RPBE predicts that interfacial diffusion of Te at the Rh(111)/α-Al2O3(0001) coincidence interface with Al termination (3:1 supercell match, relative rotation 30°, with the strain (-2.2% and -2.2%) applied to Al2O3) (remark: the same calculation in r2SCAN missed its lab check; an idealized interface; the cell's two interfaces act on each other across the thin layer) has an energy of the substitutional Te above the most stable state of Te there of 0.44 eV and an energy of the pair of substitutional Te and a vacancy on Rh sites above the most stable state of Te there of 0.00 eV.